DFT results

The (11-20) surface of CaLa2Ir in R-3m (4.1 Å film) was studied in BEEF-vdW, where its work function equals 2.9 eV.
Ag2Au3 (110) in I4/mmm (4.0-Å-thick slab) was studied in DFT-HSE06 (remark: doubtful), where its work function equals 4.9 eV.
IrNb8 (100) in I4/mmm (4.8-Å-thick slab) was studied in DFT-HSE06, where its work function equals 3.7 eV.
Nb2Si2W (100) in P4/mbm (9.8-Å-thick slab) was studied in rVV10, where its work function equals 4.6 eV.
AuCuF6 (010) in P2_1/c (13.8-Å-thick slab) was studied in DFT-r2SCAN, where its work function equals 8.7 eV.
Al3CuSi2Zr3 (10-10) in P-62m (17.4-Å-thick slab) was studied in DFT-r2SCAN, where its work function equals 3.6 eV.
Within TASK, BaGePd (110) in P2_13 (14.3-Å-thick slab) is found to have a work function of 1.6 eV.
Within r²SCAN+SOC, Ag2Cu7 (110) in I4/mmm (7.7-Å-thick slab) is found to have a work function of 4.5 eV.
AgAuSc (110) in I4mm (12.4-Å-thick slab) was studied in TM, where its work function equals 4.2 eV.
A (11-20) film of Zr2WVC4 (about 8 Å thick) was studied in optB88-vdW, where its work function equals 3.9 eV.
O3-NaS2Ti (11-20) (3.5-Å-thick slab) was studied in BEEF-vdW, where its work function equals 3.9 eV.
Within DFT-HSE06, the (001) surface of MgZrSb in I4/mmm (7.4 Å film) is found to have a work function of 3.4 eV.
Within mBEEF, AgCo2Ru (11-20) in P3m1 (7.9-Å-thick slab) is found to have a work function of 4.3 eV.
Within HSEsol+SOC, the (101) surface of MgLa2Co2 in P4/mbm (8.7 Å film) is found to have a work function of 2.4 eV.
Within WC, La6NS2Se3 (010) in C2/m (6.1-Å-thick slab) is found to have a work function of 2.6 eV.
A free-standing 2D crystal of Cr3Te8Ti in R-3m (1-layer-thick film) was studied in TM (remark: doubtful), where its work function equals 5.2 eV.
Within DFT-HSE06, NNi2Si2Sr (100) in I4/mmm (5.7-Å-thick slab) is found to have a work function of 3.5 eV.
Hf2Se (10-10) in P6_3/mmc (11.8-Å-thick slab) was studied in MGGAC, where its work function equals 4.2 eV.
AuInScZn (110) in F-43m (9.4-Å-thick slab) was studied in DFT-r2SCAN, where its work function equals 4.3 eV.
Within DFT-PBEsol, MnSiSr (100) in P4/nmm (7.9-Å-thick slab) is found to have a work function of 2.9 eV.
Within r²SCAN+SOC, SSb2W (110) in C2/m (15.6-Å-thick slab) is found to have a work function of 4.5 eV.
MnNbRuTi (110) in P4mm (15.0-Å-thick slab) was studied in DFT-PBEsol, where its work function equals 4.6 eV.
Within DFT-HSE06, Cu2Ge2Ni3 (0001) in R-3m (12.3-Å-thick slab) is found to have a work function of 4.1 eV.
SrTl3 (111) in Pm-3m (16.9-Å-thick slab) was studied in DFT-PBEsol (remark: doubtful: the cells may differ in a second way, such as a distortion that only some of them made, so their differences needn't come from the stated change), where its work function equals 3.2 eV.